First-principles data

When a single Au atom adsorbed on Al(111) at a biaxial strain of −1.5% is calculated with transition-state theory on PBEsol with r²SCAN+rVV10's prefactor (remark: not checked against measurements; the prefactor is assumed, and may be tenfold off), the rate per path of exchange with a surface atom (25 °C) is 49 s⁻¹, the rate per path of exchange with a surface atom (100 °C) is 6200 s⁻¹, the rate per path of exchange with a surface atom (250 °C) is 1.5e+06 s⁻¹ and the rate per path of exchange with a surface atom (400 °C) is 3.2e+07 s⁻¹. When a single Co adatom on Cu(111) with Mo in a quarter of its top layer is calculated with transition-state theory on r²SCAN+rVV10 with PBEsol's prefactor (remark: not checked against measurements; functionals disagree on its spin; the added element's arrangement is assumed; the prefactor is assumed, and may be tenfold off), the rate per path of exchange with a surface atom (25 °C) is 2400 s⁻¹, the rate per path of exchange with a surface atom (100 °C) is 160000 s⁻¹, the rate per path of exchange with a surface atom (250 °C) is 1.9e+07 s⁻¹ and the rate per path of exchange with a surface atom (400 °C) is 2.6e+08 s⁻¹. When a single Ti adatom on Au(111) under 1.5% of biaxial compression is calculated with transition-state theory on RPBE with r²SCAN+rVV10's prefactor (remark: not checked against measurements; the adatom is metastable, as it's lower once it enters or rearranges the surface; the prefactor is assumed, and may be tenfold off; only a scale, as the barrier is under 3 kT), the rate per path of exchange with a surface atom (250 °C) is 1.5e+11 s⁻¹ and the rate per path of exchange with a surface atom (400 °C) is 2.9e+11 s⁻¹.